Simulation summary

According to rev-vdW-DF2, the Si-terminated C49-TiSi<sub>2</sub>(021) slab (cell edges a < c < b) with adsorbed CH<sub>3</sub>NCH<sub>2</sub> has a shortest bond from adsorbate C to surface Si of 2.01 Å, a shortest bond from adsorbate N to surface Si of 1.83 Å, a shortest bond from adsorbate N to surface Ti of 2.38 Å, a longest C-H bond length within the adsorbate of 1.11 Å and a longest C-N bond length within the adsorbate of 1.50 Å.
According to r2SCAN+rVV10, Tm-doped tetragonal (P42/nmc) ZrO<sub>2</sub> with Tm on 12.5% of cation sites and compensating vacancies on 3.12% of O sites (stress-free, one quasi-random Zr28Tm4O62 cell) (remark: not checked against measurements) has a shortest edge of the pseudocubic cell of 5.113 Å, a middle edge of the pseudocubic cell of 5.119 Å and a longest edge of the pseudocubic cell of 5.155 Å.